Calculated properties

Crystal & Space group & System & Functional & Remark & Result & expt. \\
\hline
Co2P2O7 & P21/c & neutral O vacancy (site 4 of 4), 44-atom cell & DFT (PBEsol) & not the ground state & total spin magnetic moment of the cell 24 μ_B; largest single-site spin moment (m$_{max}$) 2.563 μ_B & - \\
Ga$_{6}$Al$_{2}$AsSb$_{7}$ & P3m1 & neutral Ga vacancy defect (site 5 of 6), 48-atom cell & r²SCAN+D3(BJ)-ATM & doubtful: the moment doesn't fit the electron count, so bands are partly filled on this k-mesh & total spin magnetic moment of the cell 0.881 μ_B; largest single-site spin moment (m$_{max}$) 0.219 μ_B & - \\
CmCl$_{3}$ (10$\bar{1}$0) surface & P6$_{3}$/m & 6.4 Å film & HSE06 hybrid DFT & - & largest single-site spin moment (m$_{max}$) 6.781 μ_B & - \\
LaSF & P-6m2 & (11-20) surface, 8.2 Å film & HSE12s & - & theoretical minimum direct band gap 2.994 eV & bulk LaSF (tetragonal, PbFCl type, P4/nmm): optical gap 3.0 eV (diffuse reflectance) \\
W2RuIr4Cu & P3m1 & (11-20) surface, 6.8 Å film & BLYP & - & density of electronic states g(E) within roughly 0.2 eV on either side of the Fermi level 1.065 states/eV per atom & - \\
Hf$_{3}$MnN (110) surface & Cmcm & 9.3 Å film & HSE06 hybrid DFT & doubtful: this k-mesh is coarse for a metal & electron work function 3.29 eV & - \\
Pd$_{4}$AuSn (100) surface & C2/m & 12.5 Å film & HSE06 hybrid DFT & - & electron work function 4.39 eV & - \\
Bi$_{2}$Te$_{3}$ & R3m & - & DFT-LDA & - & theoretical energy gap 0.17 eV & Bi2Te3 (Sb2Te3 type): band gap 0.13 eV (single crystal, 290 K, indirect, nearly intrinsic crystal, optical transmission) \\
PbGe$_{3}$ & I$\bar{4}$2d & - & DFT (PBEsol) & - & atomic volume 26.8 Å^3/atom & - \\
Ag$_{4}$Ga$_{3}$ & Fmm2 & - & r2SCAN meta-GGA & - & atomic volume 17.3 Å^3/atom & - \\
HfTaGe & I4/mmm & - & r2SCAN meta-GGA & - & atomic volume 18.2 Å^3/atom & - \\
TiCu2Ga & Fm-3m & - & MACE-MPA-0 (machine-learned potential) & - & enthalpy of formation -0.26 eV/atom & - \\
Zr$_{4}$TiNbN$_{6}$ & P3m1 & neutral Ti vacancy defect, 48-atom cell, from the pure elements & MACE-MPA-0 (machine-learned potential) & - & defect formation energy 2.98 eV & - \\
CaMgTe$_{2}$O$_{8}$ & P$\bar{3}$m1 & - & r2SCAN meta-GGA & - & bulk modulus B 74 GPa & - \\
Cu$_{2}$Si & P$\bar{6}$2m & - & PET-MAD-S 1.6 (machine-learned potential) & without LO-TO splitting & highest optical phonon frequency at Γ 335 cm-1 & - \\
Ge$_{3}$As$_{2}$P & C2/m & - & r²SCAN+D3(BJ) & - & enthalpy of formation -0.04 eV/atom & - \\